DFT results

1. ZnGa2S4 (space group I-42m): DFT (r2SCAN) electron effective mass 0.25 m_e
2. Au6RhBa12 (space group R-3): DFT (r2SCAN) volume 42.9 Å³/atom
3. MnMg2N3 (space group Cmc2_1): DFT (r2SCAN) electron mass (along c) 0.78 m_e, electron mass (along a) 3.7 m_e, electron mass (along b) 7.7 m_e
4. Zn2Ga4Al5 (space group P-1): DFT (r2SCAN) mean Bader charge (Zn) -0.42 e, mean Bader charge (Ga) -0.51 e, mean Bader charge (Al) 0.58 e